C49-TiSi2 / SCAN / density of states within about 0.4 eV of the Fermi level: 0.260 states/eV per atom
TaW3Si8 in Pmmm, neutral W vacancy (site 1 of 2), 24-atom cell / PBE / density of states within about 0.4 eV of the Fermi level: 0.286 states/eV per atom
orthorhombic ordered Sn0.125Ge0.875 in Amm2, #38 / PBEsol / density of states within about 0.4 eV of the Fermi level: 0.069 states/eV per atom
trigonal MoSi4C5 in P3m1, #156 / GFN1-xTB (tight binding) / density of states within about 0.4 eV of the Fermi level: 0.316 states/eV per atom
cubic AgAu7 in Fm-3m, #225 / r2SCAN / density of states within about 0.4 eV of the Fermi level: 0.271 states/eV per atom
hP12-WB2, neutral point defect v_{B} (site 2 of 3), supercell of 48 atoms / PBEsol / density of states within about 0.4 eV of the Fermi level: 0.276 states/eV per atom
monoclinic ordered BeHf0.25Ti0.75Si in P2/m, #10, point defect Ta_{Ti} (site 3 of 3), on 1 of 6 sublattice sites / PBEsol / density of states within about 0.4 eV of the Fermi level: 0.263 states/eV per atom
AlB2-type VB2 / PBEsol / density of states within about 0.4 eV of the Fermi level: 0.384 states/eV per atom
CoS2 in Pa-3 / r2SCAN / density of states within about 0.4 eV of the Fermi level: 0.322 states/eV per atom / spin polarisation near the Fermi level: 99.95 % / largest spin moment on one atom: 1.049 μB; vs experimental value: ordered moment 0.882 μB (pyrite type, single crystal, for Co, 20 K, unpolarised neutron diffraction)
cubic ordered Ta3Sn0.5Si0.5 in Pm-3, #200 / LAK / density of states within about 0.4 eV of the Fermi level: 0.872 states/eV per atom
trigonal WTi3N4 in P-3m1, #164, neutral point defect v_{Ti} (site 2 of 2), supercell of 32 atoms / LDA / density of states within about 0.4 eV of the Fermi level: 0.415 states/eV per atom
tetragonal Cd6SnSb in P4/mmm, #123, point defect Al_{Sn}, on 1 of 4 sublattice sites / revPBE (remark: doubtful) / density of states within about 0.4 eV of the Fermi level: 0.335 states/eV per atom